First-principles data

DFT-LDA gives an AbA-CaC-stacked bilayer of Janus H-WSTe (S-W-Te, bottom to top) on WSe2 (stacking sequence read from the bottom up, capital letters denote anions, lattice-matched by strain) (remark: not checked against measurements) an energy relative to AbA BcB stacking of 10.73 meV per unit cell, an interlayer spacing between the facing atomic planes of 2.977 Å, an electrostatic potential step (vacuum above minus below) of 1395.1 mV, an interlayer shear mode of rigid layers of 15.6 cm-1 and an interlayer breathing mode of rigid layers of 26.6 cm-1.
r2SCAN molecular dynamics predicts that one impact of a neutral 6.8 eV Xe atom on bare Pt(111) (incident at 30° from the normal, on a line that passes 0.83 Å from Pt at the top and 1.94 Å from Pt at the top, slab at 0 K, depths below the host's highest atom, negative above it) (remark: one trajectory, not a mean) has a gain in potential energy (at 348.4 fs) of 1.42 eV and a gain in potential energy (at 390.4 fs) of 1.25 eV.
ωB97M-V//ωB97X-D3(BJ) predicts that gaseous CoCl2(PH3) (name: dichloro(phosphine)cobalt) (remark: not checked against measurements; a ground state's spin is unsure) has an adiabatic ionization energy of 9.35 eV.
r2SCAN-D4//ωB97X-D3(BJ) gives the gas-phase dissociative ionization e⁻ + GaCl3(NH3) → GaCl3 + NH3⁺ + 2 e⁻ (remark: not checked against measurements) a thermochemical threshold energy at 0 K of 11.25 eV.
r2SCAN+rVV10 gives H2S adsorbed on fluorinated α-Al2O3(0001), with 5.1 terminal F and 5.1 bridging F per nm² (coverage 0.73 per nm², intact) a net Bader charge on the adsorbate of 0.07 e and a vacuum level shift on adsorption of -0.85 eV.
r2SCAN+rVV10 predicts that ZrO2 with the monoclinic P21/c structure, Bi acceptors on 12.5% of the cation sublattice, O-site vacancies (3.12%) providing charge compensation (fully relaxed Zr28Bi4O62 supercell, one special quasi-random structure) (remark: the monoclinic phase is strongly distorted) has a mean Bader charge of Bi of 1.97 e, a mean Bader charge of Zr of 2.68 e and a mean Bader charge of O of -1.34 e.
r2SCAN meta-GGA gives an Ar interstitial in ferroelectric orthorhombic zirconium dioxide (remark: the spin is unsure; a lower state may be missing; the guest may have taken a host atom's site) a unpaired electrons (charge +3) of 1, a unpaired electrons (charge +2) of 0.0 and a local moment on the Ar atom (charge +3, in its PAW sphere) of 0.00 μB.
ωB97X-D3(BJ) gives the gas-phase reaction CoCp(CO) + C6H5OH → CoH(OC6H5)Cp(CO) (second reactant: a molecular model of a phenolic hydroxyl; surface modeled: an oxidised carbon mask, or a resist) a Hirshfeld charge on the Co in the product of 0.12 e.
optB88-vdW//rev-vdW-DF2 predicts that the loss of one H atom from adsorbed CH3CH2C(C)O to the Ru(10-15) surface, leaving CH3CHC(C)O* and H* (remark: not checked against measurements) has a reaction energy (each species adsorbed separately) of -0.32 eV.
rev-vdW-DF2 gives the band of the N-H stretch of weakly hydrogen-bonded NH bonded to two Si (one mode per cell) on amorphous Si3N4 with 4.3 F and 4.3 NH per nm² (computational cell 1.2 nm² in area) (remark: one small patch, and a learned potential made the glass) a mean length of the stretching bonds of 1.022 Å.
RPBE at r2SCAN's lattice gives Si on C's site next to vanadium (V, which isn't a vacancy) on Si's site in 4H-SiC (space group P63mc) (4H polytype, charge +1, C3v symmetry) a mean distance from Si to 3 Si neighbours (for the defect's Si) of 2.204 Å.
r2SCAN+rVV10 predicts that indium-doped bulk AlN in the graphite-like hexagonal phase (sheets held planar, 25% doping on a cation basis, dopants filling neighboring sheets one by one) (σ = 0, Al36In12N48 supercell) has a mean Bader charge of In of 1.69 e, a mean Bader charge of Al of 2.50 e and a mean Bader charge of N of -2.30 e.
HSE06-D3(BJ)//r2SCAN+rVV10 predicts that the etch step (*O)SiF3 + HCl(g) + H2O(g) → *OH + H2O(g) + SiClF3(g) (HCl breaking the last Si-O back bond, with H2O as the proton's relay; once the site has reacted with 1 HF) on geminal-silanol-terminated α-quartz SiO2(0001) (9.7 OH nm⁻²) (simulation box with 1.44 nm² in-plane area) (remark: r2SCAN+rVV10 missed its lab check on barriers) has a transition-state energy (relative to the separated reactants) of 0.38 eV and a reverse barrier (from the adsorbed products) of 1.04 eV.
unimolecular rate theory on PBE0-D3(BJ) predicts that gaseous PtO2 (at 10 Pa with 100 Pa N2 as the bath gas) (remark: the same calculation in ωB97M-V missed its lab check on main-group rates) has a log10 of the total one-step unimolecular decomposition rate in s⁻¹ (100 °C) of -39.3, a log10 of the total one-step unimolecular decomposition rate in s⁻¹ (200 °C) of -28.8, a log10 of the total one-step unimolecular decomposition rate in s⁻¹ (300 °C) of -22.0 and a log10 of the total one-step unimolecular decomposition rate in s⁻¹ (400 °C) of -17.3.
PBEsol on HSE06 geometries predicts that the model's 3 O atoms bonded to one Al, one In and one Zn in the amorphous In3GaZn2O8 in a stack of non-crystalline Al2O3 layer over a non-crystalline In3GaZn2O8 underlayer (remark: atoms' shifts narrowly missed their lab check; one small model of the interface) has a mean initial-state O 1s binding-energy shift (relative to the mean line inside the amorphous In3GaZn2O8) of -0.44 eV, a lowest initial-state O 1s binding-energy shift (relative to the mean line inside the amorphous In3GaZn2O8) of -0.73 eV and a highest initial-state O 1s binding-energy shift (relative to the mean line inside the amorphous In3GaZn2O8) of 0.06 eV.
r2SCAN-D4/SMD//B3LYP-D4 predicts that the aqueous cleavage of the Si-N bond of Si(NHSiH3)3-NH2 (a cluster model of silicon nitride) by H2PO4⁻ (3 further explicit waters, etchant at 1 mol/L, associative path) (remark: this method missed its lab check; the change with temperature is unreliable; ωB97M-V's Si-N barriers are far below those from measured etch rates) has a log10 of the Eyring rate per bond in s⁻¹ (80 °C, 1 mol/L of etchant) of 6.2 and a log10 of the Eyring rate per bond in s⁻¹ (160 °C, 1 mol/L of etchant) of 5.5.
r2SCAN+rVV10 predicts that Si-substituted Hf0.5Zr0.5O2 (monoclinic, P21/c) with a Si cation fraction of 6.25% (epitaxially strained to the (001) plane of the polar phase at -3% biaxial strain, in its own lowest-energy orientation, single Hf15Zr15Si2O64 SQS) (remark: not checked against measurements; the monoclinic phase is strongly distorted) has a mean static permittivity (at fixed strain) of 20.3, a static permittivity normal to the film (at fixed strain, with its long axis along the film's normal and its twofold axis in the film's plane) of 17.8, a mean optical permittivity of 4.65, a lowest principal static permittivity (at fixed strain) of 16.2, a middle principal static permittivity (at fixed strain) of 18.9 and a highest principal static permittivity (at fixed strain) of 25.9.
RPBE gives a B interstitial in cobalt (space group Fm-3m) (ferromagnetic, most stable site, B next to 6 Co, B taken from α-rhombohedral B) (remark: this method missed its lab check on heats of solution) a solution energy (without zero-point energy) of 0.32 eV.
r2SCAN+rVV10 predicts that InCl3 on a free-standing MoS2 monolayer (not dissociated, surface concentration 0.72E14 cm-2) has a net Bader charge on the adsorbate of -0.09 e and a vacuum level shift on adsorption of 0.70 eV.
r2SCAN meta-GGA gives Ti2ReB2 (space group P4/mbm) (r2SCAN structure) a ballistic conductance per area (across the (001) plane) of 0.599 ×10¹⁵ S/m², a ballistic conductance per area (across the (100) plane) of 0.326 ×10¹⁵ S/m², a ballistic conductance per area (across the (110) plane) of 0.308 ×10¹⁵ S/m², a ballistic conductance per area (across the (101) plane) of 0.538 ×10¹⁵ S/m² and a ballistic conductance per area (across the (111) plane) of 0.494 ×10¹⁵ S/m².
r2SCAN meta-GGA gives Cl replacing Al at the coincidence interface of NiAl(110) with O-terminated α-quartz SiO2(0001) (areal solute density 1/1.74 nm⁻², commensurate 15:8 surface cells, θ = 30°, ε(SiO2) = 2.9%, 0.8%) (remark: not checked against measurements; an idealized interface, with no sites tried inside the SiO2; the partner has distorted; a lower, rearranged form isn't counted; the solute relaxes over 1 Å off that site) a segregation energy from a substitutional site in bulk NiAl (negative if bound) (most stable site) of -4.17 eV.
r2SCAN + T-matrix and Boltzmann transport gives As on N's site in wurtzite GaN (space group P63mc) (neutral, 1e20 defects/cm³, averaged over directions) (remark: this method missed its lab check) a lattice thermal conductivity at 300 K (free paths limited by boundaries to 20 nm) of 16.6 W/(m K), a lattice thermal conductivity at 300 K (free paths limited by boundaries to 100 nm) of 37.0 W/(m K) and a lattice thermal conductivity at 300 K (free paths limited by boundaries to 1000 nm) of 71.7 W/(m K).
PBEsol on HSE06 geometries predicts that Zr on Hf's site in monoclinic HfO2 (space group P21/c) (charge -1, spin 1/2, about C1 symmetry, nucleus: Hf with 7 O at 2.03 to 2.24 Å, 3.34 Å from the atom with the most spin) (remark: hardly checked against measurements for such a metal; the orbital term is left out, and may be large; the isotropic part lacks core polarization) has an isotropic ¹⁷⁷Hf hyperfine coupling a of -4.30 MHz and an axial ¹⁷⁷Hf hyperfine coupling b (A∥ = a + 2b) of 1.65 MHz.
ωB97M-V/SMD//B3LYP-D4 gives the solution-phase reaction HF + SiHF(OH)2 → SiF2(OH)2 + H2 (solvent: water) (undissociated species, c = 1 mol/L, pure H2O as implicit solvent only) (remark: checked against only a few measurements; the continuum hydrates HF too weakly) a Gibbs energy of reaction at 25 °C of -115.5 kJ/mol and an electronic energy of reaction of -111.8 kJ/mol.
transition-state theory with Eckart tunneling on PBE0-D3(BJ)//ωB97X-D3(BJ) gives the gas-phase reaction CH3C(O)OH + Si(O)(OSiH3)3 → CH2C(O)OH + Si(OH)(OSiH3)3 (second reactant: a molecular model of a non-bridging oxygen, which is an Si-O radical; surface modeled: silica) (remark: not checked against measurements; overstated, as the saddle lies below the reactants) a log10 of the rate constant in cm³ molecule⁻¹ s⁻¹ (100 °C, high-pressure limit) of -14.4, a log10 of the rate constant in cm³ molecule⁻¹ s⁻¹ (200 °C, high-pressure limit) of -14.9, a log10 of the rate constant in cm³ molecule⁻¹ s⁻¹ (300 °C, high-pressure limit) of -15.1 and a log10 of the rate constant in cm³ molecule⁻¹ s⁻¹ (400 °C, high-pressure limit) of -15.3.
r2SCAN meta-GGA predicts that C at the asymmetric 61.9° grain boundary (1 -5 5)/(-7 -1 1) (Σ17) in bcc Mo (lowest arrangement found, 5.64 solute atoms per nm²) (remark: a lower structure may exist) has a shortest C-Mo distance of 2.02 Å, a mean Bader charge of the C solute atoms of -1.51 e and a mean Voronoi volume of the C solute atoms of 10.5 Å³.
HSE06 ΔSCF on r2SCAN+rVV10 geometries predicts that a surface O atom (bonded to Si, and to Si of the adsorbate; 0.1 Å above the adsorbate-free surface's top heavy atom) beside the adsorbed product of the step O-H* + SiMe3(NMe2) → O-SiMe3* + HNMe2 on Si0.5Ge0.5(100) slab with one Si-bound OH and one Ge-bound H per dimer, alternating between the two sides of the row (at a coverage of 0.82/nm²) (remark: its lab check passed, but had no case like this; one random arrangement of the alloy; the product may have lower forms) has a core-level O 1s binding energy (from the vacuum level of the adsorbate-free surface, calibrated to one measured line) of 535.73 eV.
r2SCAN+rVV10 on rescaled rev-vdW-DF2 geometries predicts that Al in place of one Rh atom 2.3 Å below the Al/Rh-terminated RhAl(110) surface (remark: the same calculation in rev-vdW-DF2 missed its lab check on pure metals) has a substitution energy (Al taken from solid Al, Rh returned to solid Rh) of 1.95 eV.
transition-state theory on r2SCAN+rVV10 predicts that the reaction Si-H + NH3 → Si-NH2 + H2 of one molecule with one Si-H bond in hydrogenated amorphous silicon carbide (a-SiC:H, 42 at.% H, Si40C44H60 cell) (for a single site chosen for its low-energy product, bond length 1.5 Å, the Si under attack bound to 1 H and 3 C and the departing H to 1 Si) (remark: not checked against measurements; the glass is a bond-switching model; other bonds change too; includes the molecule's move from another atom, where it may react more easily; no tunnelling or back reaction) has a log10 of the prefactor in s⁻¹ (including the zero-point term, 25 °C) of 15.3, a log10 of the rate constant in s⁻¹ (once the molecule is beside the bond, 400 °C) of 5.5, a log10 of the prefactor in s⁻¹ (including the zero-point term, 400 °C) of 14.0, a log10 of the rate constant in s⁻¹ (once the molecule is beside the bond, 900 °C) of 8.8 and a log10 of the prefactor in s⁻¹ (including the zero-point term, 900 °C) of 13.7.
r2SCAN with spin–orbit coupling predicts that SrNi2As2 (space group I4/mmm) (r2SCAN structure) has a product ρλ of resistivity and mean free path (constant mean free path, along a) of 9.73 ×10⁻¹⁶ Ω m², a product ρλ of resistivity and mean free path (constant mean free path, along c) of 22.9 ×10⁻¹⁶ Ω m² and a product ρλ of resistivity and mean free path (constant mean free path, from the conductivity's mean over directions) of 12.0 ×10⁻¹⁶ Ω m².
HSE06 on r2SCAN geometries predicts that an O atom (bonded to 3 In and 1 Zn at 2.03 to 2.36 Å) in amorphous ternary oxide containing indium and zinc in a mole ratio of 5 to 1 (defect-free, melt-quenched sample 1) (remark: such values missed their lab check; a learned potential made the glass) has a quadrupole coupling C_Q of ¹⁷O of 2.31 MHz.
harmonic transition-state theory on r2SCAN+rVV10//rev-vdW-DF2 predicts that the reaction CCHCHCHCCHC* → CHCCHCHCHC* + C* on Ir(111) (remark: the same calculation in rev-vdW-DF2 missed its lab check on barriers) has a log10 of the forward rate constant in s⁻¹ (200 °C) of -7.0, a log10 of the forward rate constant in s⁻¹ (300 °C) of -3.3, a log10 of the forward rate constant in s⁻¹ (400 °C) of -0.7 and a log10 of the backward rate constant in s⁻¹ (300 °C, per site at unit coverages) of -3.1.